Simulation summary

Task: estimate the rev-vdW-DF2 result for orthorhombic ordered Zn<sub>0.5</sub>Cd<sub>0.5</sub>Te [Pmn2<sub>1</sub>].
Answer: energy relative to the composition-weighted average of ZnTe and CdTe in their P42/mnm forms 2.508 meV per atom